Formula, Space group, Theory, Result
Sr2PtZn4Ge3, #115, r²SCAN, interband ε2 (3 eV) 15; interband ε2 (5 eV) 7.0
Mg5Au2Ga5, C2/m, r²SCAN, interband ε2 (0.5 eV) 94; interband ε2 (0.75 eV) 55; interband ε2 (1 eV) 37; interband ε2 (1.25 eV) 29; interband ε2 (1.5 eV) 27; interband ε2 (2 eV) 25
Ag2AuAl, #12, r²SCAN, interband ε2 (3 eV) 7.3; interband ε2 (5 eV) 4.1
AgCu3V4O12, #204, r²SCAN, interband ε2 (0.5 eV) 27; interband ε2 (0.75 eV) 12; interband ε2 (1 eV) 10; interband ε2 (1.25 eV) 6.6; interband ε2 (1.5 eV) 7.0; interband ε2 (2 eV) 8.5
In2Ta2NbS6, #155, r²SCAN, interband ε2 (0.5 eV) 2.4; interband ε2 (0.75 eV) 1.9; interband ε2 (1 eV) 0.86; interband ε2 (1.25 eV) 2.0; interband ε2 (1.5 eV) 4.5; interband ε2 (2 eV) 9.8
Ni8GaP2, #2, r²SCAN, interband ε2 (0.5 eV) 80; interband ε2 (0.75 eV) 54; interband ε2 (1 eV) 40; interband ε2 (1.25 eV) 31; interband ε2 (1.5 eV) 26; interband ε2 (2 eV) 17
BaPdBi2, #63, r2SCAN+rVV10, interband ε2 (0.5 eV) 48; interband ε2 (0.75 eV) 36; interband ε2 (1 eV) 24; interband ε2 (1.25 eV) 17; interband ε2 (1.5 eV) 15; interband ε2 (2 eV) 12
Rh4PtZn5, #123, r²SCAN, interband ε2 (3 eV) 11; interband ε2 (5 eV) 5.0
PtZn2Al6, #71, r²SCAN, interband ε2 (3 eV) 28; interband ε2 (5 eV) 5.2
Nb2RhSe6, #12, r2SCAN+rVV10, interband ε2 (0.5 eV) 17; interband ε2 (0.75 eV) 10; interband ε2 (1 eV) 7.3; interband ε2 (1.25 eV) 6.7; interband ε2 (1.5 eV) 7.8; interband ε2 (2 eV) 11
Ta3NbRu2, Cmmm, r²SCAN, interband ε2 (3 eV) 22; interband ε2 (5 eV) 17
Ca2MgPd2, P4/mbm, r²SCAN, interband ε2 (0.5 eV) 70; interband ε2 (0.75 eV) 46; interband ε2 (1 eV) 30; interband ε2 (1.25 eV) 20; interband ε2 (1.5 eV) 12; interband ε2 (2 eV) 8.7
DyRh2B2C, #139, r²SCAN, interband ε2 (0.5 eV) 22; interband ε2 (0.75 eV) 25; interband ε2 (1 eV) 26; interband ε2 (1.25 eV) 22; interband ε2 (1.5 eV) 19; interband ε2 (2 eV) 17
Zr5PdIn4, P4/mmm, r²SCAN, interband ε2 (3 eV) 14; interband ε2 (5 eV) 12
Mg14ZnSn, #38, r²SCAN, interband ε2 (3 eV) 3.4; interband ε2 (5 eV) 0.69
Ca2Pd2ZnAl, Ibam, r²SCAN, interband ε2 (3 eV) 4.6; interband ε2 (5 eV) 4.1
Y2Zr3Zn2, #160, r²SCAN, interband ε2 (0.5 eV) 78; interband ε2 (0.75 eV) 56; interband ε2 (1 eV) 43; interband ε2 (1.25 eV) 30; interband ε2 (1.5 eV) 31; interband ε2 (2 eV) 26
TaNb5Ru4, C2/m, r²SCAN, interband ε2 (0.5 eV) 82; interband ε2 (0.75 eV) 50; interband ε2 (1 eV) 43; interband ε2 (1.25 eV) 43; interband ε2 (1.5 eV) 44; interband ε2 (2 eV) 40
BaCaAs, #139, r2SCAN+rVV10, interband ε2 (0.5 eV) 2.2; interband ε2 (0.75 eV) 2.5; interband ε2 (1 eV) 5.2; interband ε2 (1.25 eV) 5.2; interband ε2 (1.5 eV) 3.8; interband ε2 (2 eV) 3.8
MoCr5Si2, P-4m2, r²SCAN, interband ε2 (0.5 eV) 40; interband ε2 (0.75 eV) 38; interband ε2 (1 eV) 37; interband ε2 (1.25 eV) 38; interband ε2 (1.5 eV) 36; interband ε2 (2 eV) 34
YSc3C2Se2, P3m1, r²SCAN, interband ε2 (3 eV) 6.6; interband ε2 (5 eV) 9.3
Pd8Ga2B, #12, r²SCAN, interband ε2 (3 eV) 9.9; interband ε2 (5 eV) 6.4
BaIn3Bi4, #12, r2SCAN+rVV10, interband ε2 (3 eV) 14; interband ε2 (5 eV) 4.6
Ta8Au, I4/mmm, r²SCAN, interband ε2 (0.5 eV) 112; interband ε2 (0.75 eV) 66; interband ε2 (1 eV) 48; interband ε2 (1.25 eV) 39; interband ε2 (1.5 eV) 29; interband ε2 (2 eV) 21
La3RhCu2In3, #189, r²SCAN, interband ε2 (3 eV) 11; interband ε2 (5 eV) 6.7
MgTaRuRh, #216, r²SCAN, interband ε2 (0.5 eV) 56; interband ε2 (0.75 eV) 47; interband ε2 (1 eV) 39; interband ε2 (1.25 eV) 34; interband ε2 (1.5 eV) 31; interband ε2 (2 eV) 20
MgZr2Se4, #10, r²SCAN, interband ε2 (0.5 eV) 14; interband ε2 (0.75 eV) 5.7; interband ε2 (1 eV) 3.0; interband ε2 (1.25 eV) 1.8; interband ε2 (1.5 eV) 1.1; interband ε2 (2 eV) 3.0
SrPd12P6, #166, r²SCAN, interband ε2 (0.5 eV) 52; interband ε2 (0.75 eV) 50; interband ε2 (1 eV) 38; interband ε2 (1.25 eV) 23; interband ε2 (1.5 eV) 23; interband ε2 (2 eV) 13
Ti2Ru3Ga, #123, r²SCAN, interband ε2 (3 eV) 31; interband ε2 (5 eV) 13
Zr5Sn2Si2, #64, r²SCAN, interband ε2 (0.5 eV) 48; interband ε2 (0.75 eV) 32; interband ε2 (1 eV) 27; interband ε2 (1.25 eV) 29; interband ε2 (1.5 eV) 22; interband ε2 (2 eV) 15
HfV6P4, #187, r²SCAN, interband ε2 (0.5 eV) 49; interband ε2 (0.75 eV) 52; interband ε2 (1 eV) 56; interband ε2 (1.25 eV) 36; interband ε2 (1.5 eV) 27; interband ε2 (2 eV) 26
Ni2PtSi, #123, r²SCAN, interband ε2 (0.5 eV) 19; interband ε2 (0.75 eV) 21; interband ε2 (1 eV) 31; interband ε2 (1.25 eV) 47; interband ε2 (1.5 eV) 53; interband ε2 (2 eV) 38